Computed values

crystal  symmetry  method  density of electronic states g(E) within roughly 0.2 eV on either side of the Fermi level [states/eV per atom]  Fermi velocity averaged over the Fermi surface [10⁵ m/s]
ZnZrY2  #99  vdW-DF3-opt2  1.286  2.251